crystal & space group & system & theory & remark & result \\
\hline
Sr$_8$Pa$_3$IrF$_{44}$ & P1, No. 1 & spin polarization neglected & DFT-r2SCAN & - & calculated smallest valence-to-conduction band separation at the same k-point 1.13 eV \\
Mg3MoO6 & R3 & - & DFT-r2SCAN & - & separation between the STH level and the top of the valence band 2.06 eV; hole self-trapping energy 0.896 eV \\
TaRuSb & F-43m & - & DFT-HSE06 & - & calculated smallest valence-to-conduction band separation at the same k-point 2.61 eV; calculated E$_g$ (with SOC) 1.27 eV \\
La$_2$Sc$_2$O$_5$ & Imma, No. 74 & - & DFT-r2SCAN & - & calculated bandgap energy 0.00 eV \\
Sc2ZrAg & Fm-3m & - & DFT-r2SCAN & - & B$_0$ 73 GPa \\
Ag$_2$TeO$_3$ & P2$_1$/c, No. 14 & - & HSE06+D3 & - & net magnetic moment μ 0.00 μB/atom \\
Ba$_3$Ag$_4$Sn$_4$ & Immm, No. 71 & - & DFT-r2SCAN & - & B$_0$ 45 GPa \\
KTmO$_2$ & R$\bar{3}$m, No. 166 & - & DFT-HSE06 & 4f levels left out & calculated smallest valence-to-conduction band separation at the same k-point 5.72 eV; calculated E$_g$ (with SOC) 5.64 eV \\
Y$_4$N$_3$ (001) & C2/m, No. 12 & - & DFT-r2SCAN & - & WF 3.31 eV \\
Sc$_5$NbN$_6$ (131) & C2/m, No. 12 & - & DFT-r2SCAN & - & E$_{surf}$ 1.41 J/m^2 \\
Ca$_2$Rh$_3$Si & R$\bar{3}$m, No. 166 & - & DFT-r2SCAN & - & mean E$_{vac}$ for a set of vacancies 1.47 eV \\
Ta$_2$NbSe$_2$S$_4$ & Cmcm, No. 63 & - & vdW-DF3-opt2 & - & density ρ 6.91 g/cm^3; ΔE vs. competing phases 20 meV atom⁻¹; total DOS at the Fermi energy 0.85 per eV per atom \\
Ta$_3$Pd$_2$ & I4/mmm, No. 139 & - & DFT-PBEsol & - & volume per atom 16.4 Å^3/atom \\
BaCaAg$_3$ & Cmcm, No. 63 & - & DFT-PBEsol & - & calculated bandgap energy 0.00 eV \\
AlTiN$_2$ & R$\bar{3}$m, No. 166 & - & DFT-r2SCAN & - & net magnetic moment μ 0.00 μB/atom \\
ScSe$_2$ & C2/m, No. 12 & - & DFT-r2SCAN & - & ΔE$_f$ -1.58 eV/atom \\